Simulation summary

When C12H11BrO4 in #2 is calculated with r²SCAN+rVV10, the electrons per atom (filled shells, Br 4p) is 5.1 and the band centre from the valence band top (filled shells, Br 4p) is -2.51 eV.